DFT results

## Mo at an Al site of the [1-10] Σ9 (221) symmetric tilt grain boundary in NiAl with the CsCl structure, Al substitutional site, 2.7 Å off the boundary plane, 1 solute/0.74 nm²
r2SCAN results
remark: not checked against measurements
segregation energy from a substitutional site in bulk NiAl (negative if bound): -0.69 eV